Calculations on Ga4Al2P3As3 (space group Cm) (+2% uniaxial strain along [010]) with DFT-PBE yield a unit-cell parameter a of 14.69 Å, a lattice parameter b of 4.047 Å, a length of lattice vector c of 9.431 Å, a ρ_calc of 4.008 g/cc, a nearest-neighbor distance averaged over all atoms of 2.415 Å and a shortest Ga nearest-neighbour distance of 2.392 Å.
Calculations on MnPtNi₆ (space group Fm3̄m) (+1.5% axial strain in the [001] direction) with DFT-PBEsol yield a near-Fermi-level density of states (DOS, window half-width ≈ 0.2 eV) of 1.228 states/eV per atom, a largest local spin magnetic moment μ_spin of 3.435 μ_B, an E(ε) − E(0) of 1.346 meV/atom and a tension-positive uniaxial stress of 2.631 GPa.
Calculations on AlW (space group Cmmm) (lattice fixed to that of TiW) with PW91 yield a calculated energy band gap of 0.00 eV.
Calculations on MnFeTi₂O₆ (space group R3) with vdW-DF2 (remark: not the ground state) yield a magnetization M of 0.90 μ_B/atom.
With DFT-PBEsol, we obtain for CuMnO2 (space group P-1) a magnetization M of 0.00 μ_B/atom.
With DFT-PBEsol, we obtain for HfTi₃N₄ (space group Cmmm) ((100) plane strained biaxially by +2%) an average volume per atom of 10.1 Å³/atom.
With MACE-MPA-0 (machine-learned potential), we obtain for ScPdZnAl (space group F4̄3m) an average volume per atom of 16.3 Å³/atom.
Calculations on Mn6InGaC2 (space group Fm-3m) (no spin) with DFT-PBEsol yield a near-Fermi-level density of states (DOS, window half-width ≈ 0.2 eV) of 1.891 states/eV per atom and an E − E_FM (FM-initialized reference) of 155.6 meV per Mn atom.
With DFT-PBEsol, we obtain for Ba₃Pb₂ (space group P4₃2₁2) a ΔE_f of -0.61 eV per atom.
Calculations on In₄AsN₃ (space group P4̄3m) with DFT-PBEsol yield an average volume per atom of 18.2 Å³/atom.
Calculations on MgCd₂Se₃ (space group P6₃mc) with DFT-PBE yield a bulk elastic modulus of 45 GPa.
With DFT-PBEsol, we obtain for tetragonal molybdenum digermanide a unit-cell parameter a of 3.297 Å, a length of lattice vector c of 8.190 Å, a ρ_calc of 9.000 g/cc, a nearest-neighbor distance averaged over all atoms of 2.666 Å, a shortest Ge nearest-neighbour distance of 2.657 Å and a maximum distance from Ge to its first-shell neighbors of 2.767 Å. Experiment gives it a = 3.313, c = 8.195 Å (β, X-ray diffraction) and a density of 8.91 g/cm³ (β, MoSi2 type, X-ray).